Relaxed structures from a DFT study of interstitial Be at the Lomer edge dislocation in Si (Fd-3m)

They can include metastable forms and reference structures, such as a clean host or a free molecule. Learned potentials proposed many of the starting structures, and made any amorphous part.

The defect in the dipole's cell (BeSi560), relaxed in r2SCAN:
561
Lattice="19.118 -19.3038 -1.9265 19.1181 19.3038 1.9234 0 0 15.3992" pbc="T T T"
Si 19.211 -17.245 -0.001
Si 21.225 -15.861 -0.002
Si 17.398 -15.841 -0.001
Si 15.891 -11.69 -0.001
Si 19.63 -11.738 -0.001
Si 23.474 -11.723 -0.002
Si 12.127 -11.564 -0.001
Si 25.453 -10.356 -0.001
Si 14.049 -10.3 -0.001
Si 17.78 -10.325 -0.001
Si 21.552 -10.341 -0.001
Si 8.28 -6.478 -0.001
Si 12.115 -6.478 -0.002
Si 15.82 -6.316 -0.002
Si 19.519 -6.198 -0.004
Si 23.391 -6.158 -0.002
Si 31.358 -6.104 -0.044
Si 27.382 -5.999 0.024
Si 10.197 -5.24 -0.001
Si 6.5 -5.026 -0.001
Si 13.894 -5.026 -0.001
Si 17.565 -4.815 -0.001
Si 21.374 -4.8 0
Si 33.4 -4.756 -0.01
Si 25.275 -4.716 0.006
Si 29.451 -4.646 -0.035
Si 9.002 -1.245 -0.001
Si 11.381 -1.246 -0.001
Si 5.424 -0.762 -0.001
Si 14.954 -0.762 -0.003
Si 1.564 -0.706 -0.002
Si 18.807 -0.7 -0.006
Si 35.942 -0.665 -0.007
Si 22.656 -0.649 -0.009
Si 32.02 -0.55 -0.008
Si 18.874 -18.588 1.927
Si 17.584 -14.486 1.924
Si 21.402 -14.49 1.924
Si 19.535 -13.105 1.924
Si 23.401 -13.127 1.923
Si 15.821 -13.005 1.923
Si 10.197 -9.018 1.924
Si 14.049 -9.016 1.924
Si 17.78 -8.988 1.924
Si 21.551 -8.95 1.923
Si 25.455 -8.919 1.923
Si 29.327 -8.921 1.923
Si 8.267 -7.751 1.925
Si 12.127 -7.751 1.924
Si 15.891 -7.627 1.924
Si 19.622 -7.562 1.924
Si 23.468 -7.56 1.923
Si 27.39 -7.473 1.923
Si 10.192 -3.997 1.925
Si 6.598 -3.727 1.925
Si 13.786 -3.728 1.925
Si 17.335 -3.463 1.924
Si 21.092 -3.437 1.924
Si 30 -3.399 1.923
Si 33.695 -3.381 1.923
Si 24.906 -3.346 1.923
Si 8.51 -2.478 1.924
Si 11.873 -2.479 1.925
Be 28.32 -2.201 1.923
Si 5.014 -2.096 1.925
Si 15.365 -2.095 1.924
Si 19.117 -2.042 1.924
Si 22.889 -2.015 1.924
Si 35.706 -2.026 1.923
Si 31.893 -1.932 1.923
Si 26.357 -1.555 1.923
Si 7.943 1.9 1.925
Si 12.437 1.9 1.924
Si 3.948 2.027 1.925
Si 16.43 2.029 1.924
Si 20.279 2.067 1.924
Si 24.047 2.143 1.924
Si 34.532 2.101 1.922
Si 27.605 2.491 1.923
Si 30.982 2.453 1.923
Si 10.19 3.118 1.925
Si 14.329 3.348 1.925
Si 6.05 3.35 1.925
Si 18.269 3.445 1.924
Si 22.075 3.492 1.924
Si 25.68 3.731 1.923
Si 32.91 3.7 1.923
Si 29.308 3.987 1.923
Si 8.261 7.494 1.925
Si 12.133 7.488 1.924
Si 16.042 7.567 1.924
Si 19.875 7.571 1.924
Si 23.613 7.624 1.923
Si 27.382 7.741 1.923
Si 10.2 8.934 1.924
Si 14.068 8.928 1.922
Si 17.956 8.96 1.923
Si 21.726 8.985 1.923
Si 25.46 9.006 1.923
Si 29.314 9.005 1.923
Si 23.695 12.988 1.922
Si 16.155 13.12 1.915
Si 20.003 13.102 1.921
Si 18.149 14.494 1.922
Si 21.95 14.487 1.923
Si 21.226 -15.86 3.85
Si 15.891 -11.69 3.848
Si 19.63 -11.738 3.848
Si 23.474 -11.723 3.848
Si 12.127 -11.565 3.85
Si 25.453 -10.356 3.847
Si 10.197 -10.298 3.85
Si 14.049 -10.3 3.849
Si 17.779 -10.325 3.849
Si 21.552 -10.341 3.848
Si 23.391 -6.158 3.848
Si 27.382 -5.999 3.823
Si 17.565 -4.816 3.849
Si 21.373 -4.8 3.847
Si 25.275 -4.716 3.84
Si 28.083 1.239 3.836
Si 30.484 1.191 3.83
Si 6.174 4.748 3.85
Si 33.011 5.008 3.845
Si 29.312 5.232 3.848
Si 8.233 6.045 3.85
Si 27.39 6.467 3.849
Si 31.233 6.465 3.848
Si 17.968 10.346 3.85
Si 21.733 10.318 3.849
Si 25.463 10.289 3.849
Si 14.08 10.357 3.85
Si 16.057 11.731 3.85
Si 19.893 11.741 3.849
Si 23.622 11.678 3.849
Si 12.163 11.805 3.85
Si 22.162 15.84 3.849
Si 18.393 15.855 3.849
Si 20.37 17.252 3.849
Si 19.212 -17.244 3.851
Si 17.4 -15.84 3.851
Si 8.28 -6.477 3.851
Si 12.115 -6.478 3.85
Si 15.82 -6.316 3.851
Si 19.518 -6.198 3.851
Si 31.358 -6.104 3.89
Si 10.197 -5.24 3.85
Si 6.501 -5.025 3.851
Si 13.894 -5.027 3.85
Si 33.399 -4.755 3.856
Si 29.451 -4.646 3.881
Si 9.002 -1.245 3.85
Si 11.381 -1.246 3.851
Si 5.424 -0.762 3.852
Si 14.954 -0.761 3.851
Si 1.564 -0.706 3.853
Si 18.807 -0.7 3.854
Si 35.942 -0.665 3.852
Si 22.655 -0.648 3.857
Si 32.02 -0.55 3.853
Si 26.45 -0.397 3.931
Si 7.553 0.55 3.851
Si 12.827 0.55 3.851
Si 3.62 0.673 3.852
Si 16.755 0.677 3.852
Si 20.61 0.725 3.852
Si 34.131 0.769 3.851
Si 24.391 0.871 3.908
Si 10.192 4.579 3.85
Si 14.211 4.745 3.85
Si 18.102 4.812 3.851
Si 21.905 4.84 3.853
Si 25.6 5.026 3.851
Si 12.153 6.042 3.85
Si 16.106 6.168 3.85
Si 19.96 6.21 3.85
Si 23.674 6.314 3.85
Si 29.335 -3.1 5.744
Si 27.014 -1.869 5.745
Si 18.861 -18.59 5.775
Si 17.585 -14.485 5.775
Si 21.402 -14.489 5.774
Si 19.535 -13.105 5.774
Si 23.401 -13.126 5.773
Si 15.82 -13.006 5.771
Si 10.198 -9.019 5.775
Si 14.049 -9.017 5.775
Si 17.778 -8.992 5.775
Si 21.55 -8.951 5.773
Si 25.458 -8.913 5.767
Si 29.322 -8.917 5.772
Si 8.268 -7.751 5.776
Si 12.127 -7.752 5.775
Si 15.89 -7.628 5.775
Si 19.619 -7.566 5.775
Si 23.466 -7.561 5.772
Si 27.388 -7.453 5.759
Si 10.194 -3.994 5.775
Si 6.588 -3.724 5.776
Si 13.8 -3.725 5.775
Si 17.375 -3.459 5.774
Si 21.194 -3.432 5.773
Si 25.137 -3.33 5.77
Si 33.493 -3.346 5.774
Si 8.507 -2.478 5.775
Si 11.881 -2.479 5.775
Si 4.996 -2.096 5.776
Si 15.39 -2.096 5.774
Si 19.178 -2.047 5.774
Si 23.027 -2.008 5.772
Si 35.593 -2.019 5.774
Si 31.597 -1.899 5.771
Si 7.943 1.9 5.776
Si 12.438 1.9 5.776
Si 3.948 2.027 5.776
Si 16.43 2.028 5.777
Si 20.28 2.067 5.78
Si 34.536 2.1 5.776
Si 24.024 2.166 5.823
Si 30.988 2.444 5.755
Si 27.613 2.476 5.768
Si 10.19 3.118 5.776
Si 14.33 3.348 5.777
Si 6.05 3.35 5.775
Si 18.27 3.444 5.777
Si 22.061 3.51 5.796
Si 25.687 3.723 5.775
Si 32.912 3.698 5.765
Si 29.312 3.979 5.767
Si 8.261 7.494 5.775
Si 12.133 7.488 5.776
Si 16.042 7.567 5.776
Si 19.876 7.571 5.777
Si 23.614 7.624 5.776
Si 27.383 7.742 5.774
Si 10.2 8.934 5.775
Si 14.068 8.928 5.778
Si 17.957 8.96 5.777
Si 21.726 8.985 5.775
Si 25.461 9.006 5.775
Si 23.695 12.988 5.775
Si 16.154 13.122 5.783
Si 20.003 13.103 5.778
Si 18.149 14.494 5.777
Si 21.95 14.487 5.775
Si 19.208 -17.246 7.699
Si 21.224 -15.861 7.698
Si 17.396 -15.843 7.698
Si 15.888 -11.695 7.699
Si 19.631 -11.738 7.699
Si 23.475 -11.72 7.696
Si 12.128 -11.568 7.7
Si 25.454 -10.351 7.695
Si 10.199 -10.299 7.7
Si 14.049 -10.302 7.7
Si 17.777 -10.329 7.7
Si 21.552 -10.341 7.698
Si 8.277 -6.476 7.7
Si 12.115 -6.476 7.699
Si 15.823 -6.314 7.699
Si 19.523 -6.196 7.698
Si 23.392 -6.159 7.697
Si 27.353 -6.017 7.692
Si 31.285 -6.031 7.694
Si 10.196 -5.24 7.7
Si 6.496 -5.025 7.7
Si 13.896 -5.026 7.699
Si 17.571 -4.816 7.698
Si 21.385 -4.804 7.697
Si 25.282 -4.729 7.694
Si 33.351 -4.741 7.698
Si 29.317 -4.555 7.686
Si 9.004 -1.244 7.7
Si 11.384 -1.246 7.7
Si 5.418 -0.763 7.701
Si 14.966 -0.764 7.699
Si 1.552 -0.707 7.701
Si 18.834 -0.706 7.7
Si 22.704 -0.661 7.7
Si 35.917 -0.666 7.699
Si 26.647 -0.539 7.692
Si 31.972 -0.547 7.697
Si 7.55 0.548 7.7
Si 12.834 0.548 7.699
Si 3.613 0.672 7.7
Si 16.771 0.672 7.699
Si 20.641 0.717 7.698
Si 24.504 0.78 7.7
Si 34.107 0.764 7.697
Si 28.114 1.241 7.693
Si 30.498 1.231 7.695
Si 10.192 4.58 7.7
Si 6.174 4.749 7.7
Si 14.211 4.745 7.702
Si 18.102 4.813 7.702
Si 21.901 4.847 7.717
Si 25.608 5.025 7.699
Si 33.011 5.005 7.691
Si 29.315 5.225 7.695
Si 8.233 6.046 7.7
Si 12.153 6.042 7.702
Si 16.105 6.169 7.703
Si 19.956 6.215 7.708
Si 23.678 6.312 7.7
Si 27.396 6.465 7.698
Si 31.234 6.462 7.696
Si 14.09 10.342 7.717
Si 17.969 10.347 7.703
Si 21.735 10.318 7.701
Si 25.465 10.289 7.7
Si 16.058 11.726 7.707
Si 19.894 11.739 7.702
Si 23.624 11.678 7.7
Si 12.177 11.779 7.728
Si 22.131 15.844 7.7
Si 18.313 15.868 7.7
Si 20.325 17.253 7.7
Si 18.861 -18.59 9.623
Si 17.585 -14.486 9.622
Si 21.403 -14.488 9.622
Si 19.535 -13.105 9.622
Si 23.403 -13.123 9.622
Si 15.82 -13.007 9.627
Si 10.197 -9.018 9.624
Si 14.049 -9.016 9.623
Si 17.779 -8.99 9.623
Si 21.551 -8.95 9.623
Si 25.452 -8.918 9.623
Si 29.314 -8.913 9.623
Si 8.267 -7.75 9.624
Si 12.127 -7.751 9.624
Si 15.891 -7.628 9.624
Si 19.621 -7.564 9.623
Si 23.466 -7.56 9.623
Si 27.379 -7.464 9.623
Si 10.195 -3.994 9.624
Si 6.587 -3.723 9.625
Si 13.803 -3.725 9.624
Si 17.381 -3.46 9.623
Si 21.205 -3.433 9.623
Si 25.154 -3.335 9.623
Si 33.475 -3.342 9.623
Si 29.317 -3.102 9.623
Si 8.507 -2.478 9.624
Si 11.882 -2.479 9.625
Si 4.993 -2.097 9.625
Si 15.395 -2.097 9.623
Si 19.187 -2.05 9.623
Si 23.044 -2.015 9.623
Si 35.581 -2.02 9.622
Si 27.047 -1.886 9.623
Si 31.578 -1.896 9.623
Si 7.942 1.9 9.624
Si 12.441 1.898 9.624
Si 3.946 2.026 9.625
Si 16.439 2.025 9.624
Si 20.296 2.058 9.623
Si 24.09 2.108 9.623
Si 34.528 2.097 9.622
Si 27.618 2.472 9.622
Si 30.999 2.464 9.623
Si 10.191 3.117 9.624
Si 6.048 3.35 9.624
Si 14.335 3.346 9.624
Si 18.282 3.438 9.623
Si 22.101 3.471 9.623
Si 25.698 3.721 9.623
Si 32.92 3.71 9.622
Si 29.312 3.982 9.622
Si 8.259 7.495 9.625
Si 12.13 7.49 9.626
Si 16.044 7.564 9.632
Si 19.869 7.581 9.626
Si 23.618 7.624 9.624
Si 27.388 7.739 9.624
Si 10.194 8.939 9.625
Si 14.07 8.922 9.637
Si 17.952 8.965 9.628
Si 21.728 8.984 9.625
Si 25.465 9.005 9.624
Si 23.688 12.991 9.624
Si 16.123 13.136 9.626
Si 19.987 13.109 9.625
Si 18.124 14.498 9.625
Si 21.938 14.487 9.624
Si 19.213 -17.244 11.546
Si 21.226 -15.86 11.546
Si 17.4 -15.84 11.546
Si 15.89 -11.691 11.549
Si 19.63 -11.739 11.548
Si 23.475 -11.721 11.549
Si 12.127 -11.565 11.548
Si 10.197 -10.299 11.549
Si 14.049 -10.301 11.548
Si 17.779 -10.327 11.548
Si 21.551 -10.342 11.547
Si 8.277 -6.476 11.549
Si 12.115 -6.476 11.549
Si 15.823 -6.314 11.548
Si 19.523 -6.196 11.548
Si 23.392 -6.159 11.549
Si 10.196 -5.24 11.549
Si 6.496 -5.025 11.549
Si 13.896 -5.026 11.549
Si 17.571 -4.817 11.548
Si 21.385 -4.804 11.549
Si 33.351 -4.74 11.548
Si 9.004 -1.244 11.549
Si 11.384 -1.246 11.549
Si 5.418 -0.763 11.549
Si 14.967 -0.764 11.548
Si 1.552 -0.707 11.549
Si 18.834 -0.706 11.547
Si 22.704 -0.66 11.546
Si 35.917 -0.666 11.545
Si 31.972 -0.547 11.548
Si 7.55 0.548 11.549
Si 12.834 0.548 11.549
Si 3.613 0.672 11.549
Si 16.771 0.672 11.548
Si 20.641 0.717 11.548
Si 24.504 0.78 11.547
Si 34.107 0.764 11.547
Si 10.191 4.579 11.549
Si 6.173 4.749 11.549
Si 14.211 4.744 11.548
Si 18.107 4.806 11.547
Si 21.902 4.845 11.531
Si 25.609 5.023 11.547
Si 8.232 6.046 11.549
Si 12.151 6.041 11.549
Si 16.112 6.158 11.548
Si 19.958 6.212 11.54
Si 23.68 6.31 11.546
Si 27.397 6.464 11.548
Si 31.234 6.461 11.548
Si 21.729 10.321 11.548
Si 25.463 10.29 11.548
Si 14.063 10.373 11.549
Si 19.886 11.742 11.549
Si 23.62 11.679 11.548
Si 12.136 11.831 11.549
Si 22.126 15.844 11.549
Si 18.303 15.868 11.549
Si 20.319 17.252 11.548
Si 25.455 -10.351 11.55
Si 27.353 -6.017 11.553
Si 31.286 -6.031 11.552
Si 25.282 -4.729 11.551
Si 29.317 -4.555 11.559
Si 26.647 -0.539 11.554
Si 28.114 1.241 11.551
Si 30.498 1.231 11.55
Si 33.011 5.004 11.553
Si 29.316 5.224 11.551
Si 17.959 10.353 11.551
Si 16.044 11.737 11.55
Si 24.025 2.165 13.424
Si 18.874 -18.588 13.471
Si 17.584 -14.486 13.473
Si 21.402 -14.49 13.473
Si 19.535 -13.105 13.473
Si 23.401 -13.126 13.472
Si 15.821 -13.005 13.475
Si 10.197 -9.019 13.473
Si 14.049 -9.017 13.473
Si 17.778 -8.99 13.472
Si 21.55 -8.952 13.472
Si 25.458 -8.913 13.478
Si 29.322 -8.917 13.474
Si 8.267 -7.752 13.473
Si 12.126 -7.752 13.473
Si 15.89 -7.628 13.472
Si 19.62 -7.565 13.472
Si 23.466 -7.561 13.474
Si 27.388 -7.453 13.487
Si 10.194 -3.994 13.474
Si 6.588 -3.724 13.474
Si 13.8 -3.725 13.473
Si 17.375 -3.459 13.472
Si 21.194 -3.432 13.473
Si 25.137 -3.33 13.476
Si 33.493 -3.346 13.472
Si 29.335 -3.1 13.502
Si 8.507 -2.478 13.473
Si 11.881 -2.479 13.474
Si 4.996 -2.096 13.474
Si 15.39 -2.096 13.473
Si 19.178 -2.047 13.473
Si 23.027 -2.008 13.474
Si 35.593 -2.019 13.47
Si 27.014 -1.87 13.501
Si 31.597 -1.899 13.474
Si 7.942 1.9 13.473
Si 12.437 1.899 13.473
Si 3.948 2.027 13.473
Si 16.43 2.027 13.471
Si 20.281 2.064 13.469
Si 34.536 2.1 13.468
Si 30.989 2.444 13.491
Si 27.614 2.475 13.477
Si 10.19 3.117 13.473
Si 14.329 3.347 13.473
Si 6.05 3.35 13.473
Si 18.272 3.44 13.473
Si 22.061 3.508 13.452
Si 25.688 3.722 13.471
Si 32.912 3.698 13.48
Si 29.312 3.978 13.478
Si 8.259 7.495 13.474
Si 12.13 7.489 13.472
Si 16.045 7.562 13.466
Si 19.877 7.569 13.469
Si 23.614 7.623 13.47
Si 27.384 7.741 13.472
Si 10.195 8.938 13.474
Si 14.071 8.921 13.461
Si 17.958 8.957 13.47
Si 21.727 8.984 13.47
Si 25.461 9.005 13.471
Si 23.688 12.991 13.472
Si 16.123 13.137 13.474
Si 19.987 13.108 13.473
Si 18.125 14.497 13.473
Si 21.938 14.487 13.473
Si 26.45 -0.397 15.315
Si 24.392 0.87 15.339
Si 7.553 0.549 15.398
Si 12.827 0.55 15.398
Si 3.62 0.673 15.398
Si 16.755 0.677 15.396
Si 20.612 0.724 15.396
Si 34.131 0.769 15.393
Si 28.084 1.238 15.41
Si 30.484 1.191 15.416
Si 10.192 4.579 15.398
Si 6.174 4.749 15.399
Si 14.21 4.745 15.398
Si 18.101 4.812 15.397
Si 21.905 4.839 15.394
Si 25.6 5.026 15.395
Si 33.011 5.008 15.4
Si 29.312 5.232 15.398
Si 8.233 6.046 15.399
Si 12.153 6.042 15.398
Si 16.105 6.169 15.396
Si 19.96 6.209 15.397
Si 23.674 6.314 15.396
Si 27.39 6.467 15.397
Si 31.233 6.465 15.397
Si 14.09 10.341 15.381
Si 17.971 10.343 15.394
Si 21.734 10.316 15.396
Si 25.464 10.288 15.397
Si 16.059 11.724 15.39
Si 19.894 11.738 15.395
Si 23.623 11.677 15.396
Si 12.178 11.779 15.371
Si 22.131 15.844 15.398
Si 18.313 15.867 15.397
Si 20.325 17.253 15.397
